First-principles data

1. HgZn5S3Se3 (space group Pm), Cl-on-S substitution (Cl_S) (next to 2 Hg and 2 Zn), 1 in 6: HSE06 (remark: doubtful: it includes the strain energy of another functional's geometry) substitution energy 1.07 eV